Simulation summary

## Al2 Rh1 Ti1 in I4/mmm, No. 139, constrained to the TiCoAl$_2$ lattice
DFT-LDA results
electronic density of states near the Fermi level (within about 0.2 eV): 0.912 states/eV per atom
mean Fermi speed: 2.170 10⁵ m/s
spin polarisation near the Fermi level: 58.78 %
largest on-site spin moment: 0.930 Bohr magnetons

## Co1 Ni2 Ru1 in Cc, No. 9, under uniaxial strain of -1.2% in the [100] direction
DFT (PBE) results
electronic density of states near the Fermi level (within about 0.2 eV): 1.458 states/eV per atom
spin polarisation near the Fermi level: -31.79 %
largest on-site spin moment: 1.608 Bohr magnetons
strain energy: 1.671 meV/atom
tension-positive uniaxial stress: -3.618 GPa

## Ag2 Au2 Pd1 Sb1 in P$\bar{4}$m2, No. 115, applied [110]–[001] shear of +4.5%
DFT-LDA results
electronic density of states near the Fermi level (within about 0.2 eV): 0.418 states/eV per atom
strain energy: 2.947 meV/atom
shear stress: 1.131 GPa

## corundum-type Ti$_2$O$_3$, under uniaxial strain of +1% in the [0001] direction
DFT (PBEsol) results
remark: doubtful
electronic density of states near the Fermi level (within about 0.2 eV): 0.434 states/eV per atom